{"formula": "Ni", "sg": "Fm-3m", "case": "Zn substituting for Ni, 1 in 27", "xc": "DFT (r2SCAN)", "remark": "doubtful: it includes the strain energy of another functional's geometry", "substitution energy E_sub [eV]": -0.31}